First-principles data

wurtzite GaN in P63mc, vacancy of Ga next to a vacancy of N, net spin 1 μB at charge -1 and 0 μB at charge -2 | HSE06 + one-dimensional multiphonon theory (remark: the carrier changes its orbital on the way; from an extrapolated curve; other routes probably dominate; such values missed their lab check badly, and real capture can be far faster) | direct non-radiative multiphonon capture cross-section for holes at 300 K, defect initially in charge state -2: 2.3e-19 cm² | direct non-radiative multiphonon capture cross-section for holes at 150 K, defect initially in charge state -2: 9.1e-20 cm² | direct non-radiative multiphonon capture cross-section for holes at 450 K, defect initially in charge state -2: 9.5e-19 cm² | hole capture coefficient C_p at 300 K by direct multiphonon capture, initial charge state -2: 2.3e-12 cm³/s | local Arrhenius activation energy of the cross-section for capturing a hole at charge -2, near 300 K: 0.07 eV
wurtzite aluminium nitride in P6₃mc, carbon in an interstitial position (Cᵢ), total magnetic moment 1 μB for q = -1 and 0 μB for q = -2, metastable configuration at q = -2 | HISS + one-dimensional multiphonon theory with HSE06 coupling (remark: such values missed their lab check badly, and real capture can be far faster) | direct multiphonon electron capture cross-section at 300 K, charge state -1: 3.9e-17 cm²
zinc-blende ZnS in F4̄3m, tin-for-zinc substitution (Sn_Zn), spin-polarized, total moment 1 μB at charge state +1 and 0 μB at charge state 0 | HISS + one-dimensional multiphonon theory with HSE06 coupling (remark: other routes probably dominate; such values missed their lab check badly, and real capture can be far faster) | direct multiphonon electron capture cross-section at 300 K, charge state +1: 2.3e-20 cm²
beta-trisilicon tetranitride, oxygen-for-nitrogen substitution (O_N), N site in a shell of 3 Si, mean radius 1.73 Å, charge states +1 and 0 with net moments of 0 μB and 1 μB respectively | HISS + one-dimensional multiphonon theory with HSE06 coupling (remark: one charge is never the lowest (negative U); one vibration describes it poorly; such values missed their lab check badly, and real capture can be far faster) | direct non-radiative multiphonon capture cross-section for holes at 300 K, defect initially in charge state 0: 1.6e-23 cm²
sapphire (aluminum(III) oxide), aluminum vacancy (V_Al), total magnetic moment 2 μB for q = -1 and 1 μB for q = -2, metastable configuration at q = -1 | HSE06 + one-dimensional multiphonon theory (remark: the carrier changes its orbital on the way; from an extrapolated curve; near or past the s-wave limit, so it only shows fast capture; such values missed their lab check badly, and real capture can be far faster) | direct non-radiative multiphonon capture cross-section for holes at 300 K, defect initially in charge state -2: 6e-14 cm² | direct non-radiative multiphonon capture cross-section for holes at 150 K, defect initially in charge state -2: 1.1e-13 cm² | direct non-radiative multiphonon capture cross-section for holes at 450 K, defect initially in charge state -2: 4.3e-14 cm² | hole capture coefficient C_p at 300 K by direct multiphonon capture, initial charge state -2: 4.8e-07 cm³/s | local Arrhenius activation energy of the cross-section for capturing a hole at charge -2, near 300 K: -0.02 eV
quartz (silicon(IV) oxide) in P3₂21, silver in an interstitial position (Agᵢ), total magnetic moment 1 μB for q = 0 and 0 μB for q = -1, metastable configuration at q = -1 | HISS + one-dimensional multiphonon theory with HSE06 coupling (remark: one charge is never the lowest (negative U); near or past the s-wave limit, so it only shows fast capture; such values missed their lab check badly, and real capture can be far faster) | direct multiphonon electron capture cross-section at 300 K, charge state 0: 2.1e-14 cm²
β-Ga2O3 in C2/m, interstitial C, net spin 1 μB at charge -1 and 0 μB at charge -2 | r²SCAN + one-dimensional multiphonon theory with HSE06 coupling (remark: depends on where the coupling is taken; such values missed their lab check badly, and real capture can be far faster) | direct multiphonon electron capture cross-section at 300 K, charge state -1: 1.1e-24 cm²
4H-carborundum, sulfur-for-silicon substitution (S_Si), at a cubic (k) Si lattice site, total spin moment 0 μB in the +2 charge state and 1 μB in the +1 charge state | HISS + one-dimensional multiphonon theory with HSE06 coupling (remark: the same atoms are lower as another defect; such values missed their lab check badly, and real capture can be far faster) | direct non-radiative multiphonon capture cross-section for holes at 300 K, defect initially in charge state +1: 1.9e-20 cm²
cubic indium monophosphide in F4̄3m, gallium-for-phosphorus substitution (Ga_P), spin-polarized, total moment 1 μB at charge state -1 and 0 μB at charge state -2 | r²SCAN + one-dimensional multiphonon theory with HSE06 coupling (remark: from an extrapolated curve; other routes probably dominate; such values missed their lab check badly, and real capture can be far faster) | direct non-radiative multiphonon capture cross-section for holes at 300 K, defect initially in charge state -2: 7.4e-21 cm²
monoclinic hafnium(IV) oxide in P2₁/c, strontium–hydrogen complex (Sr_Hf–Hᵢ), spin-polarized, total moment 1 μB at charge state -2 and 0 μB at charge state -3 | DD-r²SCAN + one-dimensional multiphonon theory with HSE06 coupling (remark: one charge is never the lowest (negative U); the pair isn't bound at some charges; one vibration describes it poorly; the host also self-traps holes; from an extrapolated curve; other routes probably dominate; near or past the s-wave limit, so it only shows fast capture; depends on where the coupling is taken; such values missed their lab check badly, and real capture can be far faster) | direct non-radiative multiphonon capture cross-section for holes at 300 K, defect initially in charge state -3: 6.2e-19 cm²
bixbyite diindium trioxide in Ia3̄, molybdenum-for-indium substitution (Mo_In), In site in a shell of 6 O, mean radius 2.19 Å, charge states +2 and +1 with net moments of 1 μB and 2 μB respectively, the +2 state being metastable | r²SCAN + one-dimensional multiphonon theory with HSE06 coupling (remark: the host also self-traps holes; from an extrapolated curve; the repulsion is overstated; such values missed their lab check badly, and real capture can be far faster) | direct non-radiative multiphonon capture cross-section for holes at 300 K, defect initially in charge state +1: 4.4e-24 cm²
hexagonal lanthanum sesquioxide, oxygen vacancy (V_O), O site in a shell of 6 La, mean radius 2.73 Å, charge states 0 and -1 with net moments of 0 μB and 1 μB respectively | HISS + one-dimensional multiphonon theory with HSE06 coupling (remark: one charge is never the lowest (negative U); from an extrapolated curve; such values missed their lab check badly, and real capture can be far faster) | direct multiphonon electron capture cross-section at 300 K, charge state 0: 8.6e-17 cm²
germanium-I, manganese on a lattice site (Mn_Ge), spin-polarized, total moment 4 μB at charge state -1 and 5 μB at charge state -2 | HSE06 + one-dimensional multiphonon theory (remark: from an extrapolated curve; other routes probably dominate; such values missed their lab check badly, and real capture can be far faster) | direct non-radiative multiphonon capture cross-section for holes at 300 K, defect initially in charge state -2: 1.7e-21 cm² | direct non-radiative multiphonon capture cross-section for holes at 450 K, defect initially in charge state -2: 2.7e-19 cm² | hole capture coefficient C_p at 300 K by direct multiphonon capture, initial charge state -2: 3.2e-14 cm³/s | local Arrhenius activation energy of the cross-section for capturing a hole at charge -2, near 300 K: 0.35 eV
elemental silicon-I, gold–fluorine complex (Au_Si–Fᵢ), spin-polarized, total moment 0 μB at charge state +2 and 1 μB at charge state +1 | HSE06 + one-dimensional multiphonon theory (remark: it has rearranged away from the named sites; such values missed their lab check badly, and real capture can be far faster) | direct non-radiative multiphonon capture cross-section for holes at 300 K, defect initially in charge state +1: 2.1e-16 cm² | direct non-radiative multiphonon capture cross-section for holes at 150 K, defect initially in charge state +1: 1.1e-16 cm² | direct non-radiative multiphonon capture cross-section for holes at 450 K, defect initially in charge state +1: 2.5e-16 cm² | hole capture coefficient C_p at 300 K by direct multiphonon capture, initial charge state +1: 3.2e-09 cm³/s | local Arrhenius activation energy of the cross-section for capturing a hole at charge +1, near 300 K: 0.02 eV
zircon-type hafnium(IV) silicate, aluminum-for-silicon substitution (Al_Si), spin-polarized, total moment 2 μB at charge state +1 and 1 μB at charge state 0 | HSE06 + one-dimensional multiphonon theory (remark: the same atoms are lower as another defect; from an extrapolated curve; near or past the s-wave limit, so it only shows fast capture; such values missed their lab check badly, and real capture can be far faster) | direct non-radiative multiphonon capture cross-section for holes at 300 K, defect initially in charge state 0: 6e-17 cm² | direct non-radiative multiphonon capture cross-section for holes at 150 K, defect initially in charge state 0: 5.8e-18 cm² | direct non-radiative multiphonon capture cross-section for holes at 450 K, defect initially in charge state 0: 1.8e-16 cm² | hole capture coefficient C_p at 300 K by direct multiphonon capture, initial charge state 0: 3.7e-10 cm³/s | local Arrhenius activation energy of the cross-section for capturing a hole at charge 0, near 300 K: 0.08 eV
ZB gallium monoarsenide, chromium-for-gallium substitution (Cr_Ga), spin-polarized, total moment 2 μB at charge state +1 and 3 μB at charge state 0 | DD-r²SCAN + one-dimensional multiphonon theory with HSE06 coupling (remark: may be a broken-symmetry spin state; such values missed their lab check badly, and real capture can be far faster) | direct non-radiative multiphonon capture cross-section for holes at 300 K, defect initially in charge state 0: 2.6e-14 cm²
indium gallium zinc oxide in P2/m, iridium-for-gallium substitution (Ir_Ga), no cation disorder, net spin moment per supercell 0 μB in charge state +2 and 1 μB in charge state +1 | HISS + one-dimensional multiphonon theory with HSE06 coupling (remark: such values missed their lab check badly, and real capture can be far faster) | direct non-radiative multiphonon capture cross-section for holes at 300 K, defect initially in charge state +1: 5.6e-19 cm²
Si2N2O in Cmc21, Zn on Si's site, net spin 3 μB at charge +1 and 2 μB at charge 0, in a metastable form at charge 0 | r²SCAN + one-dimensional multiphonon theory with HSE06 coupling (remark: the spin is unsure; from an extrapolated curve; near or past the s-wave limit, so it only shows fast capture; such values missed their lab check badly, and real capture can be far faster) | direct non-radiative multiphonon capture cross-section for holes at 300 K, defect initially in charge state 0: 5.8e-16 cm²